With r2SCAN+rVV10, we obtain for N2* on bixbyite Y2O3(111) fluorinated with 3.1 bridging F per nm² (coverage 0.52 × 10¹⁴ cm⁻², molecular state) a shortest N_ads–Y_surf bond distance of 2.73 angstrom and a largest change in N-N bond length on adsorption of 0.000 angstrom.